Simulation summary

Crystal & Space group & System & Method & Bulk modulus [GPa] \\
\hline
SrCaO$_2$ & R-3m & 2 + 2 superlattice & PBEsol & 103 \\